DFT results

freestanding rutile-type TiO₂ (P42/mnm) nanosheet with (100) faces and a thickness of 6 cation layers, 2×2 cell, with 1 × (O replaced by 2 F) on each face per 54 Å² cell
functional: r2SCAN+rVV10
remark: not checked against measurements; these methods wrongly put other TiO2 phases below rutile
energy relative to the bulk rutile (P42/mnm) phase and free HF and H2O at 0 K: 188.0 meV per cation

substrate-free Hf₀.₅Zr₀.₅O₂ film 8 cation layers thick, cut parallel to the (100) plane of the tetragonal P42/nmc crystal, indices based on a 3.6 × 3.6 × 5.2 Å unit cell, layered Hf/Zr ordering, 1 adsorbed H₂O per face, 37 Å² surface cell
functional: r2SCAN+rVV10
remark: the same calculation in HSE06 missed its lab check; it may have no barrier to the lower form; sensitive to the arrangement of H; only metastable; the k-mesh can miss a band edge
IP (bulk VBM, higher-vacuum-level side): 7.89 eV
depth of the bulk valence band maximum below the lower of the two surface vacuum levels: 6.84 eV